Crystal, Symmetry, Method, Calculated bandgap energy [eV]
C3OSn4, "R-3m, No. 166", HSE06, 0.00